BaTi6O11 (#36) by r2SCAN+U -> mean atomic volume 11.8 Å^3/atom
Au5In2Sb2 (#164) by DFT-r2SCAN -> 11 component of the elastic stiffness tensor in Voigt notation 110 GPa, 12 component of the elastic stiffness tensor in Voigt notation 67.4 GPa, 13 component of the elastic stiffness tensor in Voigt notation 84.1 GPa, 33 component of the elastic stiffness tensor in Voigt notation 90.2 GPa, 44 component of the elastic stiffness tensor in Voigt notation 30.0 GPa, 14 component of the elastic stiffness tensor in Voigt notation 20.9 GPa
Mg2In3Sn4 (#12) by DFT-r2SCAN -> ε_2 at 0.5 eV excluding the intraband (Drude) term 85, ε_2 at 0.75 eV excluding the intraband (Drude) term 85, ε_2 at 1 eV excluding the intraband (Drude) term 87, ε_2 at 1.25 eV excluding the intraband (Drude) term 59, ε_2 at 1.5 eV excluding the intraband (Drude) term 45, ε_2 at 2 eV excluding the intraband (Drude) term 31
Na3Pm2YSe6 (#12) by r2SCAN+rVV10 shifted to the HSE06 gap -> index of refraction at 589 nm for light polarized perpendicular to the ab-plane 2.42, real part of the refractive index for E ∥ a at 589 nm 2.60, refractive index at 589 nm for light polarized along b 2.60
K3LuSb2O6 (P-3m1) by DFT-r2SCAN -> EFG V_zz (Lu) -3.89 ×10²¹ V/m², η_Q(Lu) 0.00, absolute value of eQV_zz/h at the lutetium nucleus 328 MHz, highest-frequency Lu NQR line 70.3 MHz, EFG V_zz (Sb) -31.7 ×10²¹ V/m², η_Q(Sb) 0.00
Ir5AuZn6 (Immm) by DFT-r2SCAN -> unscreened plasma frequency 5.50 eV, √⟨v_F²⟩ 6.93 ×10⁵ m/s, product of electrical resistivity ρ and carrier mean free path λ 12.1 ×10⁻¹⁶ Ω m², min. plasma freq. 5.02 eV, ω_p,max 5.93 eV, resistivity scaling figure of merit ρλ for the best axis 11.0 ×10⁻¹⁶ Ω m²
K2Co(SeO3)2 (#12) by r2SCAN+U -> mean Bader basin volume V_Bader of K 18.2 Å3, mean Bader basin volume V_Bader of Co 9.6 Å3, mean Bader basin volume V_Bader of Se 13.9 Å3, mean Bader basin volume V_Bader of O 14.9 Å3
LaScZn2Ga2 (#164) by DFT-r2SCAN -> ⟨q_Bader⟩(La) 1.39 e, ⟨q_Bader⟩(Sc) 1.49 e, ⟨q_Bader⟩(Zn) -0.53 e, ⟨q_Bader⟩(Ga) -0.91 e
Ta3MnB7 (#63) by DFT-r2SCAN -> 44 component of the elastic stiffness tensor in Voigt notation 217 GPa, 55 component of the elastic stiffness tensor in Voigt notation 238 GPa, 66 component of the elastic stiffness tensor in Voigt notation 222 GPa
K2ScNpSe4 (P2/m) by r2SCAN+rVV10 -> electron effective mass m_e* along the b direction 0.44 mₑ, m_e* (2° from [100]) 0.66 mₑ, conduction-band effective mass at 2° from the normal to the (001) plane 1.2 mₑ
C13H14O3S (P-1) by r2SCAN+rVV10 shifted to the HSE06 gap -> static refractive index n(0) 1.76, high-frequency dielectric constant ε_∞ 3.09, index of refraction at 589 nm 1.80, long-wavelength Δn 0.273, birefringence at 589 nm 0.322, Abbe value 23
BaCu2O2 (#141) by DFT-r2SCAN -> electron effective mass m_n* (density of states) 0.41 mₑ, conduction band effective density of states N_c at 300 K 6.6e+18 cm⁻³, E_CB2 − E_CB1 0.65 eV, effective mass of a hole (m*_h) 1.6 mₑ, DOS effective mass m*_DOS (holes) 2.1 mₑ, effective density of states in the valence band at 300 K 7.8e+19 cm⁻³
HfSeS (#12) by r2SCAN+rVV10 -> electron effective mass m_e* along the b direction 0.33 mₑ, electron effective mass at 9° from the c axis 0.41 mₑ, electron eff. mass (9° off the (100) normal) 1.1 mₑ
Ca6Sn2NS (#225) by r2SCAN+rVV10 -> Fermi-level DOS projected onto Ca 3d orbitals (per eV per Ca atom) 0.34, Fermi-level DOS projected onto Sn 5s orbitals (per eV per Sn atom) 0.007, Fermi-level DOS projected onto Sn 5p orbitals (per eV per Sn atom) 1.70, Fermi-level DOS projected onto N 2p orbitals (per eV per N atom) 0.055, Fermi-level DOS projected onto S 3p orbitals (per eV per S atom) 0.044
AgCu3O4 (#84) by DFT-r2SCAN -> magnetic moment per atom 0.00 μB per atom
MgTa4Ir5 (#123) by DFT-r2SCAN -> Ta–Ir nearest-neighbor distance 2.70 Å, Mg–Ir nearest-neighbor distance 2.75 Å
TiVMn2As4 (#10) by DFT-r2SCAN -> saturation magnetization 0.81 T, spin polarisation P(E_F) 21 %
Nb2VO6 (#136) by r2SCAN+U -> absolute value of eQV_zz/h at the vanadium nucleus 0.748 MHz, highest-frequency V NQR line 0.152 MHz
SrAu8Bi3 (#160) by DFT-r2SCAN (remark: metallic, and in good metals electrons carry most of the heat) -> B/G 4.19, P-wave velocity V_P 2.93 km s⁻¹, v_t 1.25 km s⁻¹, v_m 1.41 km s⁻¹, Debye characteristic temperature 150 K, amorphous limit of the lattice thermal conductivity 0.39 W/m·K
AuPSe4 (#2) by r2SCAN+rVV10 shifted to the HSE06 gap -> index of refraction at 589 nm along a principal axis tilted 26° from b 2.77, n(589 nm) at 48° from the a axis 3.10, principal refractive index at 589 nm (axis inclined 41° to c) 4.25
Y3PtAu2In3 (#189) by DFT-r2SCAN -> absorption cross section per unit volume of a small sphere in water from 400 to 700 nm 15 μm²/μm³, absorption cross section per unit volume of a small sphere in water from 700 to 1350 nm 5.4 μm²/μm³
CdO (I4/m) by DFT-r2SCAN -> convex hull distance ΔE_hull 171 meV per atom, cohesive energy E_c 3.04 eV per atom, volumetric mass density 5.52 g/cm^3; vs experiment: CdO (Fm-3m): cohesive energy 147.5 kcal/mol (atomization energy per formula unit); CdO (monteponite, Fm-3m): density 8.2386 g/cm³ (X-ray)
oxovanadium(IV) sulfate (#2) by r2SCAN+U -> hole mass m_h at 25 degrees from [1−11] 28 mₑ
AgCr5S8 (#11) by DFT-r2SCAN -> highest spin moment in any atom-centred sphere 2.68 Bohr magnetons